With CCSD(T) with measured sublimation enthalpies, we obtain for the reaction MoCp2Cl2(g) + SiH4(g) → Mo(s) + 2 CpH(g) + SiCl2(g) + H2(g) a reaction enthalpy ΔH at T = 298 K of 0.77 eV.
With ωB97M-V with measured sublimation enthalpies, we obtain for the reaction Ni(acac)2(g) → Ni(s) + 5/2 C2H4(g) + 4 CO(g) + CH4(g) (acac: acetylacetonate) (remark: this method missed its lab check) a reaction enthalpy ΔH at T = 298 K of 3.62 eV.